* F5 Sc1 Sn1 [C2/c, monoclinic]: r2SCAN shifted to the HSE06 gap n_b(589 nm) 1.62, refractive index (589 nm, nearly ⊥ bc plane) 1.68, principal index of refraction at λ = 589 nm with vibration direction 3° from c 1.70
* In3 Sc2 Se6 Y1 [C2/m, monoclinic]: r2SCAN+rVV10 Y 4d orbital occupancy per atom 1.8, Sc 3d orbital occupancy per atom 1.6, In 5s orbital occupancy per atom 1.8, VBM-referenced center of mass of the occupied In 5s partial DOS -4.07 eV, In 5p orbital occupancy per atom 1.0, Se 4p orbital occupancy per atom 4.7
* La1 O1 [Fddd, orthorhombic]: r2SCAN+rVV10 La 5d orbital occupancy per atom 1.4, DOS-weighted average of E − E_F over occupied La 5d states -3.62 eV, La 4f orbital occupancy per atom 0.2, DOS-weighted average of E − E_F over occupied La 4f states -4.24 eV, O 2p orbital occupancy per atom 4.7, DOS-weighted average of E − E_F over occupied O 2p states -5.05 eV
* Y6CoCl10 [P-1]: r2SCAN+rVV10 shifted to the HSE06 gap static refractive index n(0) 2.41, ε_∞ 5.80, refractive index at 589 nm 2.16, long-wavelength birefringence 0.134, optical birefringence at 589 nm 0.441, lowest photon energy with direct absorption coefficient α_dir ≥ 1 μm⁻¹ 0.88 eV
* Ru1 Si2 Y1 [Pnma, orthorhombic]: r2SCAN average Bader volume per Y atom 15.0 Å3, average Bader volume per Ru atom 19.9 Å3, average Bader volume per Si atom 17.2 Å3
* Bi1 O4 V1 [C2, monoclinic]: r2SCAN compression modulus 23 GPa; vs experiment: Bi1 O4 V1 (C2/c): bulk modulus 150 GPa
* Be1 Po2 Rb2 [Ibam, orthorhombic]: r2SCAN+rVV10 formation energy from the elements -0.76 eV/atom
* Al3 Ga4 Mg1 Sr2 [P-4m2, tetragonal]: r2SCAN imaginary part of the interband dielectric function at 0.5 eV 31, imaginary part of the interband dielectric function at 0.75 eV 27, imaginary part of the interband dielectric function at 1 eV 17, imaginary part of the interband dielectric function at 1.25 eV 21, imaginary part of the interband dielectric function at 1.5 eV 23, imaginary part of the interband dielectric function at 2 eV 27